Simulation summary

Compound & Case & Theory & Magnetic moment [μB per atom] \\
\hline
Fe$_{7}$Ni$_{2}$ & (0001) surface slab, approx. thickness: 7 Å, orientation: {111} (parent cubic basis) & PBEsol+SOC & 2.20 \\